DFT (PBE) predicts that O₆SnSr₂Ti (Fm3̄m) (remark: doubtful: the cell and its end members may not have kept one structure) has an energy of mixing from SrTiO3 and SrSnO3 in the Pm-3m structure of -2.684 meV/atom.